Crystal & Space group & Method & Remark & Energy of mixing from Ba2AuP and Ba2AuAs in the Fm-3m structure [meV/atom] \\
\hline
Ba6Au3AsP2 & Immm & SOGGA11 & - & 0.067 \\
Ba6Au3As2P & Immm & rSCAN & doubtful: it includes the strain energy of another functional's geometry & -0.124 \\